First-principles data

DD-PBE0 on HSE06 geometries run on w-aluminum nitride, Y–Y defect pair (Y_Al–Y_Al), charge -1, spin 1/2, about Cs symmetry, nucleus: Al with 4 N at 1.86 to 1.94 Å, 3.08 Å from the atom with the most spin (remark: the isotropic part lacks core polarization) finished: isotropic component of the aluminum-27 hyperfine interaction = 30.6 MHz, axial part b of the aluminum-27 hyperfine interaction (A∥ = A_iso + 2b) = 8.86 MHz
PBEsol on HSE06 geometries run on α-Al2O3 (R-3c), Zn on Al's site next to a vacancy of Al, charge -2, spin 1, about C1 symmetry, nucleus: Al with 6 O at 1.83 to 1.99 Å, 1.92 Å from the atom with the most spin (remark: the isotropic part lacks core polarization) finished: isotropic component of the aluminum-27 hyperfine interaction = -8.70 MHz, axial part b of the aluminum-27 hyperfine interaction (A∥ = A_iso + 2b) = 0.45 MHz